{"formula": "CaC2", "sg": "Cmcm", "case": "(001) face, 11.9 Å thin film", "xc": "DFT (PBEsol)", "WF [eV]": 2.52}
{"formula": "hcp Cd", "sg": "P6_3/mmc", "case": "(10-10) face, 5.1 Å thin film", "experiment": "Cd (P63/mmc): work function 4.1 eV (average value)", "xc": "DFT (PBEsol)", "WF [eV]": 4.10}